DFT results

1. bare Cu(111), ordered monolayer of the sulfonic acid C12H26O3S (R-SO3H → RSO3* + ½ H2, R = dodecyl), 5.21 molecules per nm², 2 per cell: rev-vdW-DF2 (remark: this kind of calculation missed its lab check; such changes were mostly too negative) Φ_coated − Φ_uncoated -0.56 eV
2. hydroxylated α-Al2O3(0001), with 15.3 bridging OH per nm², ordered monolayer of the silanetriol C18H40O3Si (O-H* + R-Si(OH)3 → O-Si(OH)2R* + H2O, R = octadecyl), 5.11 molecules per nm², 1 per cell: optB88-vdW on rev-vdW-DF2 geometries (remark: this kind of calculation missed its lab check; such changes were mostly too negative; the silanes aren't cross-linked) ΔΦ (vacuum level shift, no band bending) 0.96 eV
3. bare anatase TiO2(101), ordered monolayer of the sulfonic acid C12H26O3S (R-SO3H → RSO3* + H*, R = dodecyl, H* on a surface anion), 3.45 molecules per nm², 2 per cell: optB88-vdW on rev-vdW-DF2 geometries (remark: this kind of calculation missed its lab check; such changes were mostly too negative) ΔΦ (vacuum level shift, no band bending) -0.55 eV
4. bare Mo(110) surface, ordered monolayer of the phosphonic acid C2H7O3P (R-PO(OH)2 → RPO3H* + ½ H2, R = ethyl), coverage 4.77 molecules nm⁻², 1 per surface cell: BEEF-vdW on rev-vdW-DF2 geometries (remark: this kind of calculation missed its lab check; such changes were mostly too negative) Φ_coated − Φ_uncoated -2.58 eV
5. bare (-111)-oriented monoclinic HfO₂ surface, ordered monolayer of the phosphonic acid C10H6F17O3P (R-PO(OH)2 → RPO3H* + H*, R = 1H,1H,2H,2H-perfluorodecyl, H* on a surface anion), coverage 2.29 molecules nm⁻², 1 per surface cell: r2SCAN+rVV10 on rev-vdW-DF2 geometries (remark: this kind of calculation missed its lab check; such changes were mostly too negative; protons moved, so the layer isn't quite the equation's product) ΔΦ (vacuum level shift, no band bending) 0.03 eV